DFT results

Task: estimate the SCAN result for SbTe (Fm-3m) (on the lattice of AsTe).
Answer: average DOS within approximately ±0.2 eV of the Fermi level 0.457 states/eV per atom and mean Fermi velocity ⟨vF⟩ 16.82 10⁵ m/s